Simulation summary

When the reaction N-H* + Ru(EtCp)2 → N-Ru(EtCp)* + EtCpH (Ru(EtCp)2 = bis(ethylcyclopentadienyl)ruthenium) at a full inhibitor layer of acetic acid (bound by AcOH + NH2* → C2H3O2* + NH3; 4.3 per nm²), less one molecule per cell, on amorphous Si3N4 with 4.3×10¹⁴ cm⁻² NH2 and 4.3×10¹⁴ cm⁻² NH (1.16 nm² cell, gas at 10 Pa) is calculated with transition-state theory on optB88-vdW//r²SCAN+rVV10 (remark: not checked against measurements; its edge-sharing tetrahedra may be unusually reactive; one patch of a glass that a learned potential made; the separated products may be too high; the slab has a lower form; with estimated vibrations), the Arrhenius activation energy for desorption of the gaseous product at 250 °C is 1.29 eV and the log10 of the first-order rate constant for desorption of the gaseous product in s⁻¹ at 250 °C is 5.9.

We ran transition-state theory on r²SCAN+rVV10 on the reaction OH* + MeSH → SMe* + H2O (MeSH = methanethiol) on a-SiO2 (4.1 OH/nm²) (1.45 nm² cell, gas at 10 Pa) (remark: not checked against measurements; one patch of a glass that a learned potential made; the reference surface relaxed to a lower form; the slab has a lower form) and found that its Arrhenius activation energy for desorption of the gaseous product at 250 °C is 0.33 eV, its log₁₀ of the Arrhenius prefactor for desorption of the gaseous reaction product, in s⁻¹, at 250 °C is 15.1 and its log10 of the first-order rate constant for desorption of the gaseous product in s⁻¹ at 250 °C is 11.9.